Calculated properties

compound	space group	case	functional	remark	directional harmonic mean hole mass ⟨1/m_h*⟩⁻¹ [m_0]
rhombohedral Zn2HfGeO6	R3, #146	-	GGA-PBE	-	3.415
CdInAlO4	R3m	+2% uniaxial strain along [0001]	TPSS	doubtful: the differences between the cells may be largely numerical noise or rounding	2.677